Computed values

Calculations on the triangular-microfaceted close-packed step (B step) between Ti-terminated (111) terraces of titanium mononitride (TiN) [Fm-3m] (unreconstructed, one layer high, from the vicinal (553) surface with terraces 11.2 Å wide, second lowest-energy edge termination in PBEsol at midway chemical potentials, whose least coordinated atom is Ti with 2 neighbours, with 0.33 fewer N atoms per period than the crystal and its terraces would have) with r2SCAN+rVV10 on rescaled PBEsol geometries (remark: run without spin, though a magnetic state lies lower; such dipoles came out smaller than the few measured ones) yield a step dipole moment per repeat unit (positive when it reduces the work function) of 0.558 D.

Calculations on an O atom (bonded to 2 In and 1 Ga at 1.87 to 2.16 Å) in amorphous indium-gallium oxide (3:1 In:Ga) (defect-free, quenched sample 8) with r2SCAN with semicore states (remark: such values missed their lab check; a learned potential made the glass) yield a ¹⁷O quadrupolar coupling constant C_Q of 4.22 MHz.

Calculations on SiH3Cl adsorbed on Ni-terminated δ-Ni2Si(100) (axes b < a < c) precovered with 22.9 Ni per nm² (1.05 nm² cell) with RPBE//rev-vdW-DF2 (remark: the same calculation in rev-vdW-DF2 missed its lab check on clean surfaces; an adsorbed state may be short-lived; it may split as it lands) yield a surface binding energy of the adsorbate, E_b (negative if bound) of -1.04 eV and a change in adsorbate binding energy from the clean surface (positive = weakened, negative = strengthened) of 0.02 eV.

With r2SCAN, we obtain for an extra La atom in borosilicate glass with four B to 15 Si (charge +2, mean over cells' lowest sites) (remark: the glass is a bond-switching model) a Bader charge on the La atom of 1.77 e and a N↑ − N↓ of 1 μ_B.

Calculations on Al(N(CH3)2)3 adsorbed on Al/Sc-terminated Al3Sc(111) precovered with 3.4 N(CH3)2 per nm² (2.03 nm² cell) with RPBE//rev-vdW-DF2 (remark: the same calculation in rev-vdW-DF2 missed its lab check on clean surfaces) yield a surface binding energy of the adsorbate, E_b (negative if bound) of 0.35 eV.

Calculations on the reaction N-H* + Ta(NtBu)(NMe2)3 → N-Ta(NtBu)(NMe2)2* + HNMe2 (first ligand exchange) on β-Si3N4(0001) with respective NH2 and NH surface densities of 6.0 and 6.0 nm⁻² (1.50 nm² cell) with r2SCAN+rVV10 (remark: charges from the smooth valence density) yield a net charge on the reacting H atom from Bader analysis of the transition state of 0.48 e and a net charge on the reacting Ta atom from Bader analysis of the transition state of 2.49 e.

With r2SCAN, we obtain for a Ga atom (neighbours O at 1.80, 1.84, 1.87 and 1.92 Å; nearest metal Zn at 2.91 Å; 5.99 Å from the defect) at an O vacancy holding one H (charge 0; as H on metal; the missing O was bonded to 2 In and 2 Zn; nearest metals Zn at 1.8 Å, In at 2.1 Å, Zn at 2.5 Å, In at 2.5 Å and Zn at 3.7 Å) in amorphous phase of In-Ga-Zn-O with 3:1:1 cation stoichiometry (remark: a learned potential made the glass; it may ionize in a larger cell; this form is never the stable one in HSE06) an integrated s spin density within the atom's PAW sphere of 0.008 electrons, a p contribution to the atom's net spin in its projector augmented-wave (PAW) sphere of 0.005 electrons and an on-site d spin population (PAW sphere) of 0.001 electrons.

With r2SCAN, we obtain for a Zn atom (bonded to 4 O; 2.70 Å from the defect) at interstitial H (charge -1; as H on metal; nearest metals Ga at 1.6 Å, Ga at 2.7 Å, Zn at 2.7 Å, Zn at 3.0 Å and Zn at 3.3 Å) in amorphous In-Ga-Zn oxide (In:Ga:Zn = 1:2:1) (remark: not checked against measurements; a learned potential made the glass; usually not the lowest form at this charge; without the cell's charged background, about 0.2 eV higher per unit of positive charge; with the core hole its sign may differ) an initial-state Zn 1s core-level binding energy shift relative to the Zn average in the defect-free film of -0.66 eV and an initial-state contribution to the Zn 1s binding energy shift, referenced to the same atom with no defect present of -0.21 eV.

With harmonic transition-state theory on rev-vdW-DF2, we obtain for the reaction Ir(MeCp)(cod)* → Ir(cyclo[CCH2CH2CHCHCH2CH2CH])(MeCp)* + H* on Ir(211) precovered with 7.7 O per nm² (1.82 nm² cell, cod: 1,5-cyclooctadiene) (remark: this method missed its lab check on clean surfaces' barriers; an adsorbed state may be short-lived; may be too fast, as any rise to the separated fragments isn't counted) a log₁₀ of the forward rate constant k_f (s⁻¹) at 200 °C of -9.9, a log₁₀ of the forward rate constant k_f (s⁻¹) at 300 °C of -6.6 and a log₁₀ of the forward rate constant k_f (s⁻¹) at 400 °C of -4.2.

With r2SCAN, we obtain for a Zn atom (bonded to 4 O; 3.79 Å from the defect) at interstitial H (charge -1; as H on metal; nearest metals Zn at 1.6 Å, Zn at 1.8 Å, Zn at 3.0 Å, Zn at 3.0 Å and Zn at 3.2 Å) in amorphous gallium-zinc oxide (1:5 Ga:Zn) (remark: not checked against measurements; a learned potential made the glass; usually not the lowest form at this charge; without the cell's charged background, about 0.2 eV higher per unit of positive charge; with the core hole its sign may differ) an initial-state Zn 1s core-level binding energy shift relative to the Zn average in the defect-free film of -0.17 eV and an initial-state contribution to the Zn 1s binding energy shift, referenced to the same atom with no defect present of -0.14 eV.

Calculations on a substitutional Mg impurity at the Al site next to a substitutional Y impurity at the Al site (Mg_Al–Y_Al) in α-aluminum oxide [R-3c] (charge 0, spin 1/2, about C1 symmetry, nucleus: Al with 6 O at 1.85 to 1.96 Å, 1.96 Å from the atom with the most spin) with PBEsol on HSE06 geometries (remark: the isotropic part lacks core polarization) yield an a_iso(²⁷Al) of -8.81 MHz and a ²⁷Al anisotropic hyperfine constant b (A∥ = a + 2b) of 1.49 MHz.

With LAK on r2SCAN geometries, we obtain for an O atom (bonded to 2 In and 1 Zn; 3.10 Å from the defect) at an O vacancy holding two H (charge 0; as two H on metals; the missing O was bonded to 3 In and 1 Ga; nearest metals Ga at 1.9 Å, In at 2.3 Å, In at 2.4 Å, In at 2.8 Å and Zn at 3.3 Å) in amorphous InGaZnO4 of low density (5.53 g/cm³) (remark: such values missed their lab check; a learned potential made the glass; includes a lasting rearrangement of the glass) a ¹⁷O quadrupolar coupling constant C_Q of 3.70 MHz.

Calculations on zinc blende AlN with Mg on 25% of the cation sites and Hf on 25% of the cation sites (stress-free, one quasi-random Al24Mg12Hf12N48 cell) with LDA (remark: not checked against measurements) yield a ΔE relative to wurtzite of 168.6 meV per formula unit.

Calculations on a substitutional Mn impurity at the Ga site (Mn_Ga) in gallium(III) nitride (GaN) (charge +1, spin 3/2, about Cs symmetry, nucleus: Mn with 4 N at 1.87 to 1.91 Å, part of the defect and with the most spin) with PBEsol on HSE06 geometries (remark: transition-metal guests' couplings missed their lab check; the orbital term is left out, and may be large) yield an isotropic hyperfine constant a of ⁵⁵Mn of -85.2 MHz and an axial hyperfine constant b(⁵⁵Mn) (A∥ = A_iso + 2b) of -28.0 MHz.

Calculations on Mo-for-N substitution at one site 0.8 Å below the N-terminated epsilon-TaN(10-11) surface (Mo relaxes off the site) with r2SCAN+rVV10 on rescaled rev-vdW-DF2 geometries (remark: the same calculation in rev-vdW-DF2 missed its lab check on pure metals; reference state: metastable, as a structure with a displaced host atom lies over 1 eV lower) yield an impurity segregation energy, E(this site) − E(same site type 4.8 Å deep) of -6.40 eV.

With HSE06 ΔSCF, we obtain for an O atom (bonded to 2 Al at 1.84 to 2.01 Å and 2 In at 2.06 to 2.29 Å; 4.4 Å from the defect's centre; 0.6 Å into the amorphous In3GaZn2O8 from the interface) at an O vacancy (charge +2; 1.2 Å into the amorphous Al2O3 from the interface) in a stack of amorphous In3GaZn2O8 capped with amorphous Al2O3 (remark: atoms' shifts narrowly missed their lab check; one small model of the interface; includes a wider rearrangement of the stack) an O 1s binding energy shift relative to the average inside the defect-free amorphous In3GaZn2O8 of 0.91 eV.

Calculations on a substitutional Pt impurity at the Zr site (Pt_Zr) in monoclinic zirconium dioxide (net spin 1 μB at charge -1 and 0 μB at charge -2, in a metastable form at charge -2) with HISS (remark: one charge is never the lowest (negative U); this method missed its lab check) yield a double acceptor level (2-/-) above E_v of 4.42 eV and a double acceptor level (2-/-) below E_c of 1.72 eV.

With LAK with a full core hole on r2SCAN geometries, we obtain for an O atom (neighbours Ga at 1.87 Å (which has 4 O), In at 2.11 Å (5 O), In at 2.19 Å (6 O); 2.53 Å from the defect) at an O vacancy (charge +2; the missing O was bonded to 3 Ga; nearest metals Ga at 1.9 Å, Ga at 2.2 Å, Ga at 2.6 Å, In at 2.8 Å and Ga at 3.1 Å) in amorphous indium-gallium oxide (1:2 In:Ga) (1 eV broadening, energy scale calibrated to ZnO's measured peak) (remark: such values missed their lab check; a learned potential made the glass; includes a lasting rearrangement of the glass) an onset energy of the oxygen K-edge NEXAFS spectrum at the 0.25 Mb level of 531.92 eV, a spectral centroid E_c of the oxygen K-edge absorption in the range 528 to 548 eV of 538.03 eV, a location of the 1st of 4 maxima in the O K-edge absorption cross-section of 533.0 eV, a position of the 2nd of 4 oxygen K-edge absorption peaks of 534.5 eV, an oxygen K-edge NEXAFS peak position (3rd peak out of 4) of 536.1 eV and a 4th peak energy in O K-XANES (of 4 peaks) of 544.7 eV.

With RPBE ΔSCF on r2SCAN+rVV10 geometries, we obtain for a surface Ta atom (bonded to 10 Ta, and to Ge of the adsorbate; 0.1 Å above the adsorbate-free surface's top heavy atom) beside reacted GeH4 (split into GeH (on Ta) and 3 × H (on Ta)) on bare Ta(110) (coverage 0.81 per nm²) (remark: its lab check passed, but had no case like this; other products may be lower) a Ta 4f7/2 core-level binding energy relative to E_F (calibrated against one experimental peak) of 22.04 eV and a XPS chemical shift of Ta 4f7/2 from the substrate component of 0.47 eV.

With r2SCAN+rVV10, we obtain for a Si dangling bond back-bonded to three O atoms near the interface of SiO2 on Si0.75Ge0.25(001) strained to Si (3.6 Å into the amorphous SiO2 from interface 2, total charge 0, reaction: Si-H + NH3 → Si-NH2 + H2) (remark: one path at one site in one model; the products have a lower arrangement; not checked against measurements) an E_TS − E_FS of 1.69 eV.

Calculations on Al3Hf [I4/mmm] (D022 structure) with PBEsol + non-self-consistent spin-orbit coupling on rescaled r2SCAN geometries (remark: not checked against measurements) yield a bulk Sharvin conductance per unit area in the [11-1] direction at 300 K of 0.480 ×10¹⁵ S/m².

Calculations on ZnSe (F-43m) at 6.25% N occupancy of the Se site (1.4×10²¹ N atoms per cm³) (periodic array of neutral dopants, at the undoped r2SCAN lattice, no spin-orbit coupling) with HSE06 on r2SCAN geometries (remark: not checked against measurements) yield a depth of the Fermi level below the VBM (pristine host, same hole density, compensating jellium) of 0.238 eV.

With PBEsol (partly with r2SCAN force constants) + T-matrix and Boltzmann transport, we obtain for Fe on Si's site in 3C-SiC [F-43m] (charge +2, 2 unpaired electrons, no free-carrier scattering, 1e20 defects/cm³, 300 K, relaxation-time approximation) (remark: the same calculation in r2SCAN missed its lab check on dopants that give free carriers; the defect's scattering is probably a little low; leaves out scattering by the defect's spin or reorientation; may not be converged in the phonon mesh; from a small supercell, whose images affect the defect strongly) a phonon frequency at 50% cumulative lattice thermal conductivity of 3.2 THz and a MFP at the 50% point of the phonon thermal conductivity accumulation function of 910 nm.

With r2SCAN+rVV10, we obtain for the band of the antisymmetric C-H stretch of CH3 bonded to N (the lower in wavenumber of 2 such; 2 modes per cell) at the reacting site after the step Si-H* + Mo(NtBu)2(NMe2)2 → Si-Mo(NtBu)2(NMe2)* + HNMe2 on H-terminated Si(100)-(2×1) (one H per dimer atom) (1.2 nm² cell) (remark: the product may have lower forms) a harmonic freq. (intensity-weighted avg.) of 3014 cm^-1, an anharmonic wavenumber ν̃_anh (Morse approximation) of 2883 cm^-1 and a harmonic frequency with H replaced by D of 2230 cm^-1.